ZrGeSiN4 (Imma), +1% biaxial strain in the (001) plane | r²SCAN | hole effective mass (harmonic mean over directions) 0.741 mₑ | energy relative to the unstrained structure 2.660 meV per atom | average in-plane normal stress (+ tensile, − compressive) 4.087 GPa